- BiVO2Se2 (space group Cmmm, no. 65): optB88-vdW (remark: doubtful: it includes the strain energy of another functional's geometry) formation energy -1.09 eV/atom
- B2AlP2N (space group P3m1, no. 156): DFT (PBE) formation energy 0.04 eV/atom
- HfVN2 (space group P-6m2): DFT (PBE) formation energy -1.17 eV/atom
- Hg6S5Se (space group P-4m2, no. 115): DFT (PBEsol) formation energy -0.20 eV/atom
- RuBC (space group P-6m2): DFT (PBE) (remark: not the ground state) formation energy 0.52 eV/atom
- CuRhAl (space group Pmmm, no. 47): DFT (r2SCAN) (remark: doubtful: it includes the strain energy of another functional's geometry) formation energy -0.33 eV/atom
- Ca2ZrTiO6 (space group P4/mmm, no. 123): r2SCAN+rVV10 (remark: doubtful: it includes the strain energy of another functional's geometry) formation energy -3.45 eV/atom
- IrCoSi2 (space group Pmn21): WC (remark: doubtful: it includes the strain energy of another functional's geometry) formation energy -0.63 eV/atom